First-principles data

A neutral Te-on-Se antisite in W3MoSe2Te6 [P-6m2] (36-atom cell, from the pure elements) was studied in r²SCAN+rVV10, where its ΔEf equals 0.61 eV.

Within r²SCAN+rVV10, Zr2NiSi2 [C2/m] is found to have a density of states within about 0.4 eV of the Fermi energy of 0.509 states/eV per atom.

Within HSE12s+SOC, the (11-20) surface of LaTlSeTe [R3m] (11.2 Å film) (remark: doubtful: it includes the strain energy of another functional's geometry) is found to have a surface formation energy of 0.51 J/m².

A neutral barium-site vacancy (next to 7 Ba and 1 Sr) in Ba8Sr2Ca [P-1] (33 atoms/cell) was studied in DFT-HSE06, where its density of states within about 0.4 eV of the Fermi energy equals 1.300 states/eV per atom.

Within DFT-PBEsol, Pt2GeBi [Pbcm] is found to have a volume of 19.5 Å3/atom.

Cd3Zn4S4Se3 [R3m] was studied in DFT-r2SCAN, where its unit cell dimension a equals 4.025 Å and its c-axis lattice parameter equals 69.88 Å.

A neutral oxygen-site vacancy in antiperovskite Rb3AuO (40-atom supercell, elemental reference states) was studied in DFT-r2SCAN (remark: doubtful), where its ΔEf equals 2.78 eV.

Mg2ZrRh(100) [I4/mmm] (t_film = 4.3 Å) was studied in HISS, where its calculated electronic band gap equals 0.00 eV.

Within r²SCAN+D3(BJ), neutral interstitial fluorine in GaAl6P6As [R3m] (42-atom supercell, elemental reference states) is found to have a ΔEf of -2.04 eV.

When bulk Mo (Im-3m) is measured, the band gap is 0 eV (a metal, no gap). Within MS0, A15 Mo(001) (t_film = 3.1 Å) is found to have a calculated electronic band gap of 0.00 eV.

A niobium-for-hafnium substitution in Hf2Ge [I4/mcm] (on 1 of 16 sublattice sites) was studied in DFT (LDA), where its density of states within about 0.4 eV of the Fermi energy equals 0.448 states/eV per atom.

Experiment gives Mg2GeSe4 (orthorhombic, Pnma) a band gap of 2.02 eV (single crystal). Mg2GeSe4 [Fd-3m] was studied in DFT-HSE06, where its calculated electronic band gap equals 0.19 eV.

A nitrogen-for-carbon substitution (next to 6 Ti) in TaNb4Ti2C7 [R-3m] (doped with 14.3% nitrogen) was studied in rev-vdW-DF2, where its density of states within about 0.4 eV of the Fermi energy equals 0.358 states/eV per atom.

Within DFT-r2SCAN, a neutral iron-site vacancy in L12 Fe3Ni [Pm-3m] (in the nickel-rich limit, using a cell of 32 atoms) is found to have a ΔEf of 1.46 eV.

Pd3Au4 [Immm] was studied in EAM (force field), where its bulk elastic modulus equals 175 GPa.

Within DFT-r2SCAN, YInN2 [Pmmm] is found to have a conduction-band effective mass of 0.18 m_0.